Computed values

interstitial H near the HfO2/In-terminated InAs(001) interface, 4.7 Å into the amorphous HfO2 from interface 2, the lower cation-terminated (001) face of InAs against HfO2, bonded to 1 O at charge +1, bonded to 2 Hf at charge -1; HSE06 (remark: one site in one model; this method missed its lab check); a_iso (1H, atom with the most spin, q = 0) 726.3 MHz